{"compound": "InGaS3", "space_group": "Cm", "system": "(010) surface, 5.8 Å film", "method": "HSE06@PBE", "ionisation energy [eV]": 7.03}
{"compound": "HfMoN2", "space_group": "P-6m2", "method": "DFT-PBEsol", "bulk modulus [GPa]": 315}
{"compound": "pyrite-type RuS2", "space_group": "Pa-3", "system": "neutral antisite S on the Ru sublattice, 24 atoms per supercell", "method": "DFT-r2SCAN", "mean outward NN displacement Δr around the defect [Å]": 0.155, "maximum host-atom displacement [Å]": 0.160}
{"compound": "ordered GaTe0.5Se0.5", "space_group": "R3m", "system": "Sn on the Ga site (next to 1 Ga and 3 Se), 1/14 substitution", "method": "PBE+D3(BJ)", "a [Å]": 3.968, "cell parameter along the c axis [Å]": 24.32, "⟨d_NN⟩ (dopant site, 4-fold coordination) [Å]": 2.710, "relative change in volume per atom [%]": 1.312}
{"compound": "NaTh", "space_group": "Cmmm", "method": "DFT (LDA)", "N(E) within ~0.4 eV of E_F [states/eV per atom]": 1.145}
{"compound": "ordered MoS1.5Se0.5", "space_group": "Cm", "method": "rVV10", "remark": "doubtful: it includes the strain energy of another functional's geometry", "enthalpy of formation [eV per atom]": -0.84}
{"compound": "Y2PtZn", "space_group": "P4/mmm", "method": "DFT (LDA)", "remark": "doubtful: it includes the strain energy of another functional's geometry", "enthalpy of formation [eV per atom]": -0.76}
{"compound": "2H-AuAlO2", "system": "(10-10) face, film thickness 10.2 Å", "method": "DFT-PBE", "ionisation energy [eV]": 4.90}